DFT results

According to HSE06 on r2SCAN geometries, an O atom (bonded to 1 In and 2 Ga; 1.70 Å from the defect) at interstitial H (charge +1; as a hydroxyl; nearest metals Ga at 2.5 Å, Zn at 2.5 Å, Zn at 2.7 Å, Ga at 2.8 Å and Ga at 3.0 Å) in amorphous InGaZnO4 (a-InGaZnO4) (remark: such values missed their lab check; a learned potential made the glass; includes a lasting rearrangement of the glass) has a quadrupole coupling C_Q of ¹⁷O of -4.95 MHz.